First-principles data

r²SCAN gives intermetallic MgNiAl3 (Pnma, #62) a 400–700 nm absorption cross section per volume of a sphere in water in the small-particle limit of 12 μm²/μm³ and a 700–1350 nm absorption cross section per volume of a sphere in water in the small-particle limit of 3.1 μm²/μm³.
r2SCAN+rVV10 shifted to the HSE06 gap predicts that Br2CdH2Se (Cmc21, #36) has an a-axis refractive index at 589 nm of 2.02, a real part of the refractive index for E ∥ b at 589 nm of 1.98 and a n (E ∥ c, λ = 589 nm) of 2.07.
HSE predicts that AmKS4Si (P21, #4) has a theoretical min. direct gap of 2.11 eV.
r2SCAN+U predicts that ZnCrSF5 (P1) has an average electron effective mass of 14.00 mₑ.